Calculated properties

We ran TPSS on low cristobalite (silicon(IV) oxide) (remark: doubtful: it includes the strain energy of another functional's geometry) and found that its energy relative to the C2/c structure is -0.21 meV/atom. We ran PBE+D3 on antimony dioxide (SbO2) [#225] (remark: doubtful: it includes the strain energy of another functional's geometry) and found that its energy relative to the C2/c structure is 376.7 meV/atom. We ran MACE-MPA-0 (machine-learned potential) on paraelectric lithium metaniobate [#167] and found that its energy relative to the C2/c structure is 1.89 meV/atom. When R-diniobium pentoxide [#12] is calculated with PBE+D2 (remark: doubtful: it includes the strain energy of another functional's geometry), the energy relative to the C2/c structure is 40.47 meV/atom. When ditantalum pentoxide (Ta2O5) [#55] is calculated with r2SCAN, the energy relative to the C2/c structure is 116.1 meV/atom. We ran r2SCAN on fluorite-type tin(IV) oxide [#225] (remark: doubtful: it includes the strain energy of another functional's geometry) and found that its energy relative to the C2/c structure is -53.59 meV/atom. We ran PBEsol on alpha-cristobalite germanium(IV) oxide [#92] and found that its energy relative to the C2/c structure is -29.45 meV/atom.